First-principles data

Formula, Space group, Case, Method, Remark, Theoretical E_gap [eV]
Hg2Zn2Se3Te, C2, -, vdW-DF-C09, doubtful: the gap is so narrow that the bands may be crossed or inverted, 0.12
BaLuO8P2, #164, "(0001) biaxial strain, ε = +2%", HSE03+SOC, -, 0.00
Ti4NbW3Cu4 intermetallic, #2, -, r2SCAN meta-GGA, -, 0.00
Fe3Ni intermetallic, #10, uniaxially strained by +2% along [100], DFT (PBEsol), -, 0.00